Formula & Symmetry & Functional & Bulk modulus [GPa] \\
\hline
LiLuS2 & I41/amd & PET-OMAD-S (machine-learned potential) & 60 \\
Hg8N4I3Cl & P-3m1 & GGA-PBEsol & 57 \\
CoPt2Ge4 & C2/m & GGA-PBEsol & 145 \\
CrMnNi$_4$ & Amm2, No. 38 & MACE-MPA-0 (machine-learned potential) & 143 \\